Simulation summary

Compound & Symmetry & Case & measured & Functional & Calculated band gap [eV] \\
\hline
hexagonal PdSn & P63/mmc, no. 194 & (10-10)-oriented surface, 14.1 Å film & bulk PdSn (B31, Pnma): band gap 0 eV (a metal, no gap) & DFT-HSE06 & 0.0 \\